First-principles data

Zr3Os3BP2 in P-62m | PBEsol | bulk modulus 250 GPa
Th-Ag-Zn compound ThAgZn in No. 194 | r2SCAN | bulk modulus 87 GPa
K2BeSiS4 in No. 13 | r2SCAN | bulk modulus 21 GPa
K2SiAs2 in No. 72 | r²SCAN+rVV10 | bulk modulus 26 GPa
manganese(II) arsenate in No. 14 | r²SCAN+U | bulk modulus 78 GPa
U-Co-Be compound U2Co3Be in No. 194 | PBEsol | bulk modulus 207 GPa
HfCu6Zn2Al2Si2 in Immm | r2SCAN | bulk modulus 140 GPa
molybdenum zinc gallium nitride Mo6Zn3GaN2 in No. 155 | r2SCAN | bulk modulus 243 GPa
LiZr2Ta3N6 in P63/mcm | r2SCAN | bulk modulus 284 GPa
Pd2GeP in No. 26 | r2SCAN | bulk modulus 129 GPa
Pb26TeSe27 in I4/mmm | r2SCAN | bulk modulus 50 GPa
copper platinum oxide Cu6PtO8 in No. 10 | r2SCAN | bulk modulus 65 GPa
manganese niobium oxide MnNbO5 in No. 85 | r²SCAN+rVV10 | bulk modulus 56 GPa
magnesium beryllium fluoride MgBeF4 in No. 63 | r2SCAN | bulk modulus 61 GPa
W3MoC4 in Fmm2 | r2SCAN | bulk modulus 395 GPa
Ba2CaZrH2O4 in No. 127 | r2SCAN | bulk modulus 93 GPa